α-cristobalite SiO2(101) surface with 4.9 single silanols/nm², etch step (*O)Si(OH)3 + H2O(g) → *OH + Si(OH)4(g) (H2O breaking the last Si-O back bond; once the site has reacted with 2 H2O), cell area 1.63 nm² | transition-state theory on RPBE//r2SCAN+rVV10 (remark: r2SCAN+rVV10 missed its lab check on barriers; a higher saddle may lie on the way) | log10 of the reaction rate per free site in s⁻¹ from the gas phase at 1 Torr and 25 °C: -19.8 | log10 of the reaction rate per free site in s⁻¹ from the gas phase at 1 Torr and 250 °C: -10.5 | log10 of the reaction rate per free site in s⁻¹ from the gas phase at 1 Torr and 600 °C: -5.5 | log base 10 of the per-second reaction rate constant of the adsorbed species at 25 °C: -14.4 | log base 10 of the per-second reaction rate constant of the adsorbed species at 250 °C: -2.6 | log base 10 of the per-second reaction rate constant of the adsorbed species at 600 °C: 3.6
chlorine-covered silicon (001)-2×1 surface with a single subsurface carbon atom immediately under the reacting site, reaction H(g) + Cl* → HCl(g) (abstraction by a radical) at a surface Si atom, 2.36 nm² supercell | transition-state theory on r2SCAN+rVV10 (remark: this method missed its lab check on barriers) | log10 of the reaction rate per free site in s⁻¹ from the gas at 1 Torr and 400 °C: 4.0 | log10 of the reaction rate per free site in s⁻¹ from the gas at 1 Torr and 600 °C: 4.5 | log10 of the reaction rate per free site in s⁻¹ from the gas at 1 Torr and 800 °C: 4.7 | log10 of the reaction rate per free site in s⁻¹ from the gas at 1 Torr and 1000 °C: 4.9
Si(111), with one H on each top Si atom, etch step (*Si)SiH(OH)2 + HCl(g) → *SiH + SiHCl(OH)2(g) (HCl breaking the last Si-Si back bond), 1.15 nm² cell | transition-state theory on r2SCAN+rVV10 (remark: this method missed its lab check on barriers) | log10 of the reaction rate per free site in s⁻¹ from the gas phase at 1 Torr and 25 °C: -13.1 | log10 of the reaction rate per free site in s⁻¹ from the gas phase at 1 Torr and 250 °C: -6.7 | log10 of the reaction rate per free site in s⁻¹ from the gas phase at 1 Torr and 600 °C: -3.1 | log base 10 of the per-second reaction rate constant of the adsorbed species at 25 °C: -8.2 | log base 10 of the per-second reaction rate constant of the adsorbed species at 250 °C: 0.2 | log base 10 of the per-second reaction rate constant of the adsorbed species at 600 °C: 4.6
H-covered AlN(0001) with a 2×2 N-adatom reconstruction, reaction In(CH3)3(g) + H* → In(CH3)2* + CH4(g) (exchange with a surface group; the molecule's C atom bonds to the surface group's H atom, and the rest of the molecule stays on the surface) at a surface N adatom, 1.00 nm² supercell | transition-state theory on RPBE//r2SCAN+rVV10 (remark: not checked against measurements; a higher saddle may lie on the way) | log10 of the reaction rate per free site in s⁻¹ from the gas at 1 Torr and 1100 °C: -4.7 | log10 of the reaction rate per free site in s⁻¹ from the gas at 1 Torr and 1350 °C: -3.8 | log10 of the reaction rate per free site in s⁻¹ from the gas at 1 Torr and 1600 °C: -3.1